DFT results

Crystal  System  Theory  Remark  E_pot relative to the resting slab plus the isolated projectile [eV]
bare TiN(100)  one impact of a neutral 5 eV O atom, incident along the normal, aimed at a point 0.1 Å from the highest Ti atom, on a line that passes 0.10 Å from Ti 0.2 Å below the top and 0.10 Å from N 2.2 Å below the top, slab at 0 K, at the moment of the greatest force on the projectile  r2SCAN+rVV10 on r2SCAN geometries  not checked against measurements; one trajectory, not a mean  4.30